Simulation summary

Crystal & System & Theory & Remark & In 3d core-level shift (CLS) from the mean In binding energy in the pristine film [eV] \\
\hline
In-Ga-Zn oxide (amorphous, 3:1:2 metal atomic ratio) & In atom (with a share of the trapped electrons; neighbours O at 2.20, 2.28, 2.29 and 2.38 Å; H at 1.83 Å; nearest metal Ga at 2.63 Å; 1.83 Å from the defect) at an O vacancy with one H 2.8 Å away (charge -1; as H on metal; the missing O was bonded to 1 In, 1 Ga and 2 Zn; the metals nearest to the vacant site are Ga at 1.5 Å, In at 1.8 Å, Zn at 2.7 Å, Zn at 2.9 Å and Zn at 3.0 Å) & LAK ΔSCF on r²SCAN geometries & not checked against measurements; a learned potential made the glass; it may ionize in a larger cell; metals trap two of the electrons, and in HSE06 such forms are almost never as stable as charge +1; without the cell's charged background, about 0.2 eV higher per unit of positive charge & -0.75 \\